Computed values

Compound, Space group, System, Theory, Remark, Result
WIr₂Al, P4/mmm, -, hybrid DFT (HSE06), -, volume per atom 14.0 A^3/atom
TiV4Cr, C2/m, "neutral Ti vacancy, 24-atom cell, from the pure elements", DFT (PBEsol), -, formation energy 2.85 eV
Pt₂SnBi, P-6m2, -, HSE12s, -, calculated band-gap energy 0.00 eV
Mo₃WPt₄, Fmm2, -, vdW-DF2, -, volume per atom 16.7 A^3/atom
tistarite (Ti₂O₃), -, "Pd dopant on a Ti site, 1/16 substitution", DFT (r2SCAN), -, energy of substitution 4.89 eV
NaLi2LaP2, P-3m1, -, r2SCAN+SOC, -, hole effective mass (harmonic mean over directions) 0.497 mₑ
Ir₄CoAl₅(101) slab, P4/mmm, 11.6 Å thick, BEEF-vdW, "doubtful: the cells may be in different spin or electronic states, so their differences needn't come from the stated change", net magnetic moment μ 0.01 μB per atom
Cr, Pm-3n, "Si at a substitutional site (14-fold site), 1/32 substitution", HSEsol, -, density of states within about 0.4 eV of the Fermi energy 0.435 states/eV per atom
Cs₂NaVO₄(010) slab, P2₁/m, 6.1 Å thick, DFT (r2SCAN), -, surface energy 0.30 J m⁻²
Ba₃CaMg, Cmcm, -, DFT (r2SCAN), -, E_form 0.04 eV/atom
Y2Pd6Sb3, P-62m, -, DFT (PBEsol), -, c33 156.3 GPa; c44 35.09 GPa; Voigt-Reuss-Hill Poisson ratio ν_VRH 0.395; vL (polycrystal) 4.021 km/s; transverse sound velocity vt of the polycrystalline aggregate 1.672 km/s; Debye characteristic temperature from elastic data 207.7 K
Y₂S₂Se, Immm, -, DFT (PBEsol), doubtful, hole effective mass (harmonic mean over directions) 0.637 mₑ
InSnBi, F-43m, -, rMS-RPBEl, -, volume per atom 33.5 A^3/atom
Mg₂LaAg, F-43m, "neutral Ag vacancy, 64-atom supercell, referenced to the pure elements", DFT (PBEsol), -, formation energy 1.53 eV
HfWTi2O8, P-4m2, -, WC, -, E_form -2.88 eV/atom
EuCoGe₃(100) slab, I4mm, 6.4 Å thick, hybrid DFT (HSE06), -, net magnetic moment μ 1.67 μB per atom